At the GGA-PBE level, tetragonal Pb2ZrTiO6 (lead zirconate titanate 50/50) (space group I4/m) shows a volume per atom of 13 Å3/atom. According to GGA-PBE, the (100) surface of Ni2GeSi (space group Pmn21) (5.1 Å film) has a specific surface energy of 1.6 J/m². According to PET-MAD-S 1.6 (machine-learned potential), orthorhombic Nb2AsP (space group Imm2) has a ΔEf of -0.9 eV/atom. At the GGA-PBE level, a (001) slab of tetragonal rutile vanadium(IV) oxide (5.7 Å slab) shows a ⟨dNN⟩ of 1.782 Å, a height difference between the highest and lowest nuclei in the film of 4.491 Å and a minimum nearest-neighbour distance of 1.750 Å.